Calculated properties

At the LDA level, Ir substituting for Co (6-fold site) in Hf4Co7Ge6 (Im-3m) (1 in 14) shows a density of electronic states g(E) within roughly 0.4 eV on either side of the Fermi level of 0.499 states/eV per atom.

At the SG4 level, Mo_Pt in CaF2-type platinum dialuminide (1 in 16) shows a density of electronic states g(E) within roughly 0.4 eV on either side of the Fermi level of 0.401 states/eV per atom.

At the r2SCAN level, MgCd₂S₃ (Cmc2₁, No. 36) shows a volume of 24.4 A^3/atom.

At the SevenNet-0+D3(BJ) (machine-learned potential) level, K₄H₃F (I4/mmm, No. 139) shows a lowest q = 0 optical phonon frequency ν_opt (minus sign if imaginary) of 82.19 cm^-1.

At the HSE06 level, the (010) Rb₂AuCuTe₂ surface (C2/m, No. 12) (8.1 Å film) shows a calculated minimum vertical band gap of 0.829 eV.

At the PBEsol level, SrFe₂P₂ (I4/mmm, No. 139) shows a density of electronic states g(E) within roughly 0.2 eV on either side of the Fermi level of 0.467 states/eV per atom.

At the PBEsol level, a (110)-oriented surface of Sr₂V₂O₇ (distrontium divanadate) (C2/m, No. 12) (17.6 Å film) shows a surface energy per unit area of 0.53 J m-2.

At the r2SCAN+SOC level, the (010) TaRuSi surface (Pnma, No. 62) (7.7 Å film) shows a density of electronic states g(E) within roughly 0.2 eV on either side of the Fermi level of 0.797 states/eV per atom.

At the r2SCAN+SOC level, the (112̄0) Ti₂GaC MAX phase surface (P6₃/mmc, No. 194) (4.6 Å film) (remark: doubtful: it includes the strain energy of another functional's geometry) shows a surface energy per unit area of 2.50 J m-2.

According to r2SCAN, Pt₂PdB (Cmcm, No. 63) has a unit cell dimension a of 3.369 Å, a cell parameter along the b axis of 11.59 Å, a unit-cell edge length c of 5.478 Å, a theoretical density of 15.75 g cm⁻³, an avg. NN distance rNN of 2.230 Å and a min. internuclear distance of 2.220 Å.

At the BEEF-vdW level, CdZn3S3Te (Cm) shows a CBM effective mass of 0.13 mₑ.

According to r2SCAN, the (001) scheelite-type europium(II) molybdate surface (5.8 Å film) has a highest spin moment of any atom of 6.700 μ_B.

At the r2SCAN level, Si_Sb in BaZn₂Sb₂ (I4/mmm, No. 139) (1 in 10) shows a substitution energy E_sub of 1.16 eV.

At the PBEsol level, Fe_In (next to 2 P and 2 Sb) in In₄P₃Sb (Pmm2, No. 25) (1 in 16) (remark: doubtful: the moment doesn't fit the electron count, so bands are partly filled on this k-mesh) shows a cell spin magnetic moment of 3.417 μ_B and a highest spin moment of any atom of 2.643 μ_B.

At the HSE06 level, the (100) SrAg₄Ge₂ surface (Cmmm, No. 65) (8.8 Å film) shows a workfunction of 3.68 eV.

According to PBEsol, V_W⁰ (site 3 of 3) in NbW₆Mo (P4/mmm, No. 123) (32-atom cell, from the pure elements) has a defect formation enthalpy ΔHf of 3.69 eV.